Simulation summary

With HSE06 at r2SCAN's lattice, we obtain for the oxygen-zirconium pair (ON–ZrAl) in wurtzite AlN (charge -2, C1 symmetry, atom: the defect's O, with 3 Al and 1 Zr as neighbours) an Einstein frequency along the stiffest axis (all other atoms fixed) of 675 cm-1.